{"formula": "Li2Ge2TaNbO10", "sg": "P21/m", "xc": "PBE0", "remark": "doubtful: it includes the strain energy of another functional's geometry", "energy of mixing from LiGeNbO5 and LiGeTaO5 in the Pnma structure [meV/atom]": 1.301}